DFT results

[rVV10] Au2Ag2Br3Cl5 (P1): K0 = 23 GPa